{"formula": "Si22C22O33H66 model of organosilicate glass (SiCOH) with a methyl-to-silicon ratio of 1", "case": "one Ne atom, one amorphous cell, at the diffusion path's bottleneck, nearest atom 1.44 Å from its center in the gas-free matrix, minimum penetrant–matrix distance Ne–H 2.37 Å", "xc": "r2SCAN+rVV10", "remark": "not checked against measurements; the glass is a bond-switching model", "permeation activation energy EP (maximum along the most favorable pathway through the glass, measured from the free gas) [eV]": 0.17, "ETS − E_min for diffusion (TS: highest point of the easiest path through the glass, min: lowest-energy site) [eV]": 0.30, "ZPVE contribution to the permeation energy barrier [eV]": 0.02}
{"formula": "a regular Si-O bond near the interface of HfO2/SiO2 on Si0.75Ge0.25(001) strained to Si", "case": "0.5 Å into the amorphous SiO2 from interface 1, the upper (001) face of Si0.75Ge0.25 against SiO2, total charge 0, reaction: Si-O + H2 → Si-H + H-O", "xc": "HISS", "remark": "one path at one site in one model; may include a change elsewhere in the stack; the reactants have a lower arrangement; not checked against measurements", "Ea,fwd [eV]": 2.00, "reaction energy, ΔE [eV]": 0.78}
{"formula": "Si", "case": "point defect Mg_Si, μ_tot(q = -1) = 1 μB, μ_tot(q = -2) = 0 μB", "xc": "HSE06", "remark": "such barriers missed their lab check, and real ones can be far lower", "electron capture barrier Eb (classical, CCD, initial charge state q = -1) [eV]": 0.06, "Marcus activation energy for electron capture by the defect in charge state -1 [eV]": 0.06, "nonradiative hole capture barrier in the Marcus approximation, charge state -2 before capture [eV]": 0.63}
{"formula": "gas-phase dissociation SiMe2Cl⁻ → SiMeCl⁻ + CH3", "xc": "ωB97M-V//ωB97X-D3(BJ)", "remark": "not checked against measurements", "dissociation energy at 0 K [eV]": 3.15}
{"formula": "In2RuLi", "sg": "Fm-3m", "case": "geometry optimized at the r²SCAN level", "xc": "r2SCAN", "ρ₀λ figure of merit in the constant-mean-free-path approximation [×10⁻¹⁶ Ω m²]": 9.90}
{"formula": "HCOOH adsorbed on Ru(0001) precovered with 1.3 PhEt per nm²", "case": "1.59 nm² cell, PhEt: ethylbenzene", "xc": "r2SCAN+rVV10//rev-vdW-DF2", "remark": "the same calculation in rev-vdW-DF2 missed its lab check on clean surfaces", "surface binding energy of the adsorbate, Eb (negative if bound) [eV]": -0.89}
{"formula": "benzotriazole adsorbed on bare RuO2(110)", "case": "molecularly adsorbed at 0.85 per nm²", "xc": "r2SCAN+rVV10", "remark": "this method missed its lab check; the slab's magnetism is unchecked; the slab's magnetism is probably much exaggerated; at best metastable, as a reacted form is lower in r2SCAN+rVV10", "adsorption energy, negative when adsorption is favourable [eV]": -2.24}
{"formula": "Rh3Ti", "sg": "Pm-3m", "case": "monocrystalline with (001) top facet, current flow in the plane of that facet and normal to [100], zero surface specularity", "xc": "r2SCAN + a Boltzmann size-effect model", "remark": "not checked against measurements; its bulk resistivity comes from a calculation that missed its lab check", "film resistivity ρ at t = 5 nm, T = 295 K [micro-ohm cm]": 19.0, "film resistivity ρ at t = 10 nm, T = 295 K [micro-ohm cm]": 15.5, "film resistivity ρ at t = 20 nm, T = 295 K [micro-ohm cm]": 13.7}
{"formula": "layered hexagonal (held flat) Ga0.75Sc0.25N with In on 2.08% of the cation sites", "case": "stress-free, one quasi-random Ga35Sc12InN48 cell", "xc": "HSE06 on r2SCAN+rVV10 geometries", "remark": "this method missed its lab check", "calculated band gap (counting any defect levels) [eV]": 2.75}
{"formula": "H interstitial in amorphous In-Ga-O (In:Ga = 1:5)", "case": "site-averaged, Fermi level at the conduction band minimum (n-type limit), ½H2 reference", "xc": "DD-PBE0", "remark": "a learned potential made the glass; not checked against measurements", "formation energy at charge +1 [eV]": 0.29, "energy of formation at charge -1, taking only the hydride form for charge -1 [eV]": 0.32}
{"formula": "perovskite SrTiO3:Zr (1 Zr_Ti per 4 f.u.)", "case": "P1 phase, (001) film, biaxial strain of +3%, a ≤ b in pseudocubic notation", "xc": "r2SCAN+rVV10", "remark": "not checked against measurements; for one orientation of the dopants; the cell is polar, so this may be a frozen ferroelectric's response; its symmetry isn't settled; omits the quantum motion that keeps real SrTiO3 non-polar; includes local shifts around the defects", "polarization estimated from nominal ionic charges [μC cm⁻²]": 26.2}
{"formula": "reaction Rh(cod)(Cp)* → Rh(cyclo[CCHCHCHCH])(cod)* + H* on Rh(111) precovered with 3.8 NH per nm²", "case": "1.57 nm² cell, cod: 1,5-cyclooctadiene", "xc": "harmonic transition-state theory on rev-vdW-DF2", "remark": "this method missed its lab check on clean surfaces' barriers; may be too fast, as any rise to the separated fragments isn't counted", "log10 k_fwd (s⁻¹) at 200 °C": 12.0, "log10 k_fwd (s⁻¹) at 300 °C": 12.2, "log10 k_fwd (s⁻¹) at 400 °C": 12.3}
{"formula": "HfO2", "sg": "Pca21", "case": "nearest-neighbor Ti_Hf–C_O pair, minimum-energy configuration at every charge state", "xc": "r2SCAN", "remark": "its two charges lie on unlike sites or axes; not checked against measurements", "ε(2+/2-) − Ev [eV]": 2.46, "dε(+2/-2)/dP, referenced to the VBM [meV/GPa]": 7, "shift per unit pressure of the (+2/-2) trap depth measured from the conduction band edge, EC − ET [meV/GPa]": 4}
{"formula": "gaseous tetrakis(ethylmethylamido)hafnium (Hf(NEtMe)4)", "case": "C atom (bonded to 3 H and N; one of 4 alike), free molecule", "xc": "HSE06 ΔSCF on r2SCAN+rVV10 geometries", "remark": "its lab check passed, but lacked some of these elements", "C 1s ionization potential (IP, relative to vacuum, aligned to one experimental line) [eV]": 290.76, "ΔBE(C 1s) vs. gas-phase CH4 (reference C bonded to 4 H) [eV]": -0.08}
{"formula": "a-In-Ga-O (cation ratio In:Ga = 3:1)", "case": "O atom (bonded to 3 In and 1 Ga at 2.02 to 2.13 Å), non-defective cell, melt-quench realization 1", "xc": "r2SCAN with semicore states", "remark": "such values missed their lab check; a learned potential made the glass", "¹⁷O C_Q [MHz]": 0.43}
{"formula": "product complex of the gas-phase ligand exchange Pt(acac)2 + AlCl3 → Pt(acac)Cl + Al(acac)Cl2", "case": "singlet; acac: acetylacetonate", "xc": "ωB97M-V//ωB97X-D3(BJ)", "remark": "not checked against measurements", "enthalpy relative to the separated reactants at 298 K [kJ/mol]": -179.2}
{"formula": "amorphous TiO2 with 4.1×10¹⁴ OH/cm²", "case": "reaction C2H3O2* + H2 → AcOH + H* at a full inhibitor layer of acetic acid (bound by AcOH + OH* → C2H3O2* + H2O; 4.1 per nm²), 1.46 nm² periodic slab, gas held at 10 Pa", "xc": "transition-state theory on HSE06-D3(BJ)//r2SCAN+rVV10", "remark": "r2SCAN+rVV10 missed its lab check on layers' densities and losses; a higher saddle may lie on the way; one patch of a glass that a learned potential made", "Arrhenius Ea of the reaction from the adsorbed state at 250 °C [eV]": 1.60, "common logarithm of the forward reaction rate coefficient (per second, from the adsorbed state) at 250 °C": -3.9, "decadic logarithm of the reverse reaction rate constant, k in s⁻¹, at 250 °C": 8.9, "decadic logarithm of the reaction probability per incident molecule at 250 °C": -18.0}
{"formula": "the reaction CO2* → CO* + O* on W(110)", "xc": "optB88-vdW//rev-vdW-DF2", "remark": "the same calculation in rev-vdW-DF2 missed its lab check", "energy barrier for the surface reaction from the adsorbed initial state [eV]": 0.15, "transition-state energy relative to the gas-phase reactant [eV]": -1.43}
{"formula": "CHOH adsorbed on the Mo/N-terminated (001) surface of β-Mo2N", "xc": "RPBE//rev-vdW-DF2", "remark": "the same calculation in rev-vdW-DF2 missed its lab check; the program warned about an electronic state; some starts fell apart, so it may be short-lived", "formation energy referenced to gas-phase CH4, H2O and H2 [eV]": 1.94}
{"formula": "gaseous [InBr3]2", "case": "name: indium tribromide dimer", "xc": "ωB97M-V//ωB97X-D3(BJ)", "remark": "not checked against measurements", "IP_vert [eV]": 10.70, "IE_ad (rearranged cation structure) [eV]": 9.73, "EA_vert [eV]": 1.33, "adiabatic electron affinity EA_ad [eV]": 2.76, "vertical detachment energy (VDE) of the anion [eV]": 4.17}
{"formula": "H interstitial near where pseudomorphic Al0.25Ga0.75N meets the (0001) face of GaN", "case": "5.0 Å into the Al0.25Ga0.75N from interface 1, the Ga face, (0001), of GaN against Al0.25Ga0.75N, bonded to 1 N at charge +1, bonded to 1 Al + 2 Ga at charge -1, Fermi level at the VBM of GaN, against H2 molecules", "xc": "HISS", "remark": "one site in one model; not checked against measurements", "formation energy of the defect with charge q = +1 [eV]": -1.04, "formation energy of the defect with charge q = 0 [eV]": 3.11, "formation energy of the defect with charge q = -1 [eV]": 5.46}
{"formula": "gaseous SeO(OH)2⁺", "case": "doublet, cation of: dihydroxooxoselenium", "xc": "ωB97X-D3(BJ)", "minimum Hirshfeld spin population on an OH ligand": 0.02, "highest sum of Hirshfeld atomic spin populations over one hydroxo ligand": 0.04}
{"formula": "oxygen vacancy in 1:4:1 amorphous In-Ga-Zn oxide (In:Ga:Zn cation ratio)", "case": "model 4 (174 atoms/cell)", "xc": "HSE06 + transition-state theory with r2SCAN prefactors", "remark": "a learned potential made the glass; not checked against measurements", "activation energy of the defect diffusion coefficient, charge +2, 100–400 °C [eV]": 1.03, "log10 of the frequency factor D0 for diffusion in cm²/s, charge +2, 100–400 °C": -1.1}
{"formula": "gaseous Sb(OMe)", "case": "name: methoxoantimony", "xc": "binary-encounter-Bethe (BEB) theory on Hartree-Fock orbitals with an ωB97M-V threshold", "remark": "not checked against measurements", "maximum total electron-impact ionization cross section [Å²]": 8.84, "electron impact energy at maximum σ_ion [eV]": 67}
{"formula": "InGaZnO4 (amorphous, quench rate = 3 K/ps)", "case": "O atom (bonded to 1 In and 2 Ga; 3.63 Å from the defect) at interstitial H (charge -1; as H on metal; nearest metals Zn at 1.6 Å, Zn at 1.8 Å, Ga at 2.8 Å, Ga at 3.0 Å and In at 3.1 Å)", "xc": "HSE06 on r2SCAN geometries", "remark": "such values missed their lab check; a learned potential made the glass; usually not the lowest form at this charge", "¹⁷O C_Q [MHz]": 5.62}
{"formula": "CuAu-I ordered GaInAs2", "sg": "P-4m2", "case": "point defect Pt_Ga, μ_tot(q = +1) = 0 μB, μ_tot(q = 0) = 1 μB", "xc": "r2SCAN", "remark": "the spin is unsure; such values missed their lab check", "emission linewidth at 0 K for electron capture by the +1 charge state [eV]": 0.08}
{"formula": "Ir(acac)(CO)2 adsorbed on Al/Ir-terminated IrAl(110)", "case": "acac: acetylacetonate", "xc": "optB88-vdW//rev-vdW-DF2", "remark": "the same calculation in rev-vdW-DF2 missed its lab check on binding energies", "harmonic free energy of adsorption at 10 Pa and 200 °C [eV]": -1.19, "harmonic free energy of adsorption at 10 Pa and 300 °C [eV]": -0.89, "harmonic free energy of adsorption at 10 Pa and 400 °C [eV]": -0.59}
{"formula": "TaAs", "sg": "I41md", "xc": "RPBE on rescaled r2SCAN geometries", "remark": "not checked against measurements", "area-normalised bulk conductance in the ballistic limit ([100] direction, 300 K) [×10¹⁵ S/m²]": 0.0405}
{"formula": "bare Cu(111)", "case": "reaction Hf(NEtMe)4 → Hf(NEtMe)3* + NEtMe* (Hf(NEtMe)4 = tetrakis(ethylmethylamido)hafnium) at a full inhibitor layer of pyridine (bound by pyridine → C5H4N* + ½ H2; 4.7 per nm²), 1.48 nm² cell, gas at 10 Pa", "xc": "transition-state theory on rev-vdW-DF2//r2SCAN+rVV10", "remark": "not checked against measurements; a surface atom is drawn up, over an unknown barrier; from a constrained structure, not a true saddle; with estimated vibrations", "common logarithm of the forward reaction rate coefficient (per second, from the adsorbed state) at 250 °C": -22.4}
{"formula": "(O2)_i in amorphous In–Ga–Zn–O (In:Ga:Zn = 3:1:1)", "case": "cavity-adjacent position occupied in the 0 charge state by spin-triplet O2, with a 2.61 Å In–O bond and the second O uncoordinated by metal", "xc": "HSE06", "remark": "a learned potential made the glass; not checked against measurements, and a related check on crystals missed; one site in one model", "effective two-electron correlation energy (U_eff) [eV]": 0.52}
{"formula": "WSi2", "sg": "I4/mmm", "case": "C11b phase, strained along the (110) normal, no lateral cell relaxation", "xc": "r2SCAN", "remark": "not checked against measurements; approximate; only a few wavevectors were tested", "ideal strength (true stress, limited by phonon instability) [GPa]": 35.1, "tensile ε_eng at instability onset [%]": 11.2}
{"formula": "H interstitial in amorphous In-Zn-O (In:Zn = 2:1)", "case": "charge -1, with H bonded to Zn at 1.97 Å, In at 1.98 Å, Zn at 2.03 Å, and 2.47 Å from the nearest O", "xc": "r2SCAN", "remark": "a learned potential made the glass; this method's wavenumbers just missed their lab check", "top harmonic frequency among the H vibrations [cm^-1]": 1154, "net Bader charge of H [e]": -0.49}